ordered MgSe0.5Te0.5 in I-42d, no. 122 (-1.5% biaxial strain parallel to (100)) was studied in PET-OMat-S (machine-learned potential), where its directionally averaged lattice thermal conductivity κL at 300 K equals 8.446 W/mK, its lattice contribution to the thermal conductivity normal to the c axis at 300 K equals 8.701 W/mK, its c-axis lattice thermal conductivity at 300 K equals 7.936 W/mK and its average lattice thermal conductivity of the isotopically pure crystal at 300 K equals 8.737 W/mK.
Mg3SeTe2 in I-4m2, no. 119 was studied in DFT-PBEsol (remark: doubtful), where its directionally averaged lattice thermal conductivity κL at 300 K equals 7.184 W/mK, its lattice contribution to the thermal conductivity normal to the c axis at 300 K equals 8.058 W/mK and its average lattice thermal conductivity of the isotopically pure crystal at 300 K equals 7.423 W/mK.
Within PET-OMat-S (machine-learned potential), AlBN2 in Pmc2_1, no. 26 (-1.2% biaxial strain parallel to (100)) is found to have a directionally averaged lattice thermal conductivity κL at 300 K of 48.33 W/mK and an average lattice thermal conductivity of the isotopically pure crystal at 300 K of 49.03 W/mK.
Li2Mg2AsP in P-4m2, no. 115 (2/2 superlattice) was studied in DFT-PBEsol, where its directionally averaged lattice thermal conductivity κL at 300 K equals 6.299 W/mK, its lattice contribution to the thermal conductivity normal to the c axis at 300 K equals 6.903 W/mK, its c-axis lattice thermal conductivity at 300 K equals 5.090 W/mK and its average lattice thermal conductivity of the isotopically pure crystal at 300 K equals 6.399 W/mK.
Within DFT-PBEsol, ZnHg3SeTe3 in R3m (remark: doubtful) is found to have a directionally averaged lattice thermal conductivity κL at 300 K of 0.732 W/mK and an average lattice thermal conductivity of the isotopically pure crystal at 300 K of 0.734 W/mK.
CdHg2S3 in P3m1, no. 156 was studied in DFT-PBEsol (remark: doubtful), where its directionally averaged lattice thermal conductivity κL at 300 K equals 1.678 W/mK, its lattice contribution to the thermal conductivity normal to the c axis at 300 K equals 1.797 W/mK and its average lattice thermal conductivity of the isotopically pure crystal at 300 K equals 1.692 W/mK.
CaHfO3 in R-3 was studied in PET-OMat-S (machine-learned potential), where its directionally averaged lattice thermal conductivity κL at 300 K equals 7.705 W/mK, its lattice contribution to the thermal conductivity normal to the c axis at 300 K equals 8.290 W/mK, its c-axis lattice thermal conductivity at 300 K equals 6.536 W/mK and its average lattice thermal conductivity of the isotopically pure crystal at 300 K equals 7.743 W/mK.
Within PET-OMat-S (machine-learned potential), ordered AlP0.8As0.2 in I-4, no. 82 (pressure: 2 GPa) is found to have a directionally averaged lattice thermal conductivity κL at 300 K of 40.59 W/mK, a lattice contribution to the thermal conductivity normal to the c axis at 300 K of 41.07 W/mK, a c-axis lattice thermal conductivity at 300 K of 39.65 W/mK and an average lattice thermal conductivity of the isotopically pure crystal at 300 K of 40.59 W/mK.